When ScCu4Cd (space group F-43m) (+2.4% (110) biaxial strain) is calculated with PBEsol, the computed bandgap energy is 0.00 eV.